compound; symmetry; method; net magnetic moment [μB/atom]
Co5Fe3; Cmmm; HSE06; 2.33